Calculated properties

At the r2SCAN+U level, AgNi2IO6 [R3] shows a net moment of 0.00 μB/atom.

At the r²SCAN level, orthorhombic Cu3Ba2Si5 [Ibam] shows a field gradient Vzz (Ba) of 3.51 ×10²¹ V/m², a field gradient's asymmetry (Ba) of 0.67, a quadrupole coupling size (Ba) of 20.0 MHz and a highest NQR line (Ba) of 10.7 MHz.

According to r²SCAN, monoclinic Cu7Ge3 [C2/m] has a mean Bader basin volume (Cu) of 11.7 Å³ and a mean Bader basin volume (Ge) of 15.2 Å³.

According to r²SCAN, tetragonal Pt4Ni3V [I4/mmm] has a magnetisation of 0.23 T and a spin polarisation at Fermi level of -65 %.